First-principles data

Calculations on p-type carriers in magnesium monosulfide (MgS) (R3m, #160) with HSE06+SOC yield a thermopower at 900 K for a doping level of 1e+18 cm⁻³ of 804 μV/K, a thermopower at 900 K for a doping level of 1e+19 cm⁻³ of 606 μV/K, a thermopower at 900 K for a doping level of 1e+20 cm⁻³ of 410 μV/K and a thermopower at 900 K for a doping level of 1e+21 cm⁻³ of 226 μV/K.